DFT results

When an O atom (bonded to 2 In and 1 Zn; 3.50 Å from the defect) at an O vacancy (charge +2; the missing O was bonded to 1 In, 1 Ga and 1 Zn; nearest metals Zn at 1.7 Å, In at 2.3 Å, Ga at 2.3 Å, Ga at 3.3 Å and Zn at 3.5 Å) in low-density a-InGaZnO4 (ρ = 4.75 g/cm³) is calculated with r²SCAN (remark: such values missed their lab check; a learned potential made the glass), the quadrupole coupling C_Q of ¹⁷O is -5.46 MHz and the field-gradient asymmetry η is 0.88.